With r²SCAN+rVV10, from the optical spectrum, we obtain for Nb6RhPd (space group Pm-3, no. 200) a Drude plasma energy ħω_p of 2.92 eV.

With r²SCAN, from the optical spectrum, we obtain for Th2RhAu (space group P21/m, no. 11) (wavelength: 633, thickness: 10) a Drude plasma energy ħω_p of 4.10 eV.

With r²SCAN+rVV10, from the optical spectrum, we obtain for MgPt2ZnSn2 (space group I-42d, no. 122) a Drude plasma energy ħω_p of 7.04 eV.

With r²SCAN, from the optical spectrum, we obtain for niobium dioxide (NbO2) (space group I41/amd, no. 141) a Drude plasma energy ħω_p of 5.04 eV.

Calculations on Sn3Sb2Te3 (space group P4/mmm, no. 123) (wavelength: 633, thickness: 10) with PBE, from the optical spectrum yield a Drude plasma energy ħω_p of 1.71 eV.

Calculations on Ta3SiC2S4 (space group P-3m1, no. 164) with r²SCAN+rVV10, from the optical spectrum yield a Drude plasma energy ħω_p of 3.79 eV.

Calculations on BaCaNi4P4 (space group P4/mmm, no. 123) with r²SCAN, from the optical spectrum yield a Drude plasma energy ħω_p of 4.13 eV.

With r²SCAN+rVV10, from the optical spectrum, we obtain for umangite (Cu3Se2) a Drude plasma energy ħω_p of 2.24 eV.

With r²SCAN, from the optical spectrum, we obtain for CaHg3 (space group Pm-3m, no. 221) a Drude plasma energy ħω_p of 6.79 eV.

Calculations on PdCu3Zn4 (space group Im-3m) with r²SCAN, from the optical spectrum yield a Drude plasma energy ħω_p of 8.58 eV.

Calculations on Li2HgAl (space group P4/mmm, no. 123) (wavelength: 350, thickness: 10) with PBEsol, from the optical spectrum yield a Drude plasma energy ħω_p of 7.90 eV.

With r²SCAN+rVV10, from the optical spectrum, we obtain for klockmannite CuSe (space group P63/mmc) a Drude plasma energy ħω_p of 3.31 eV.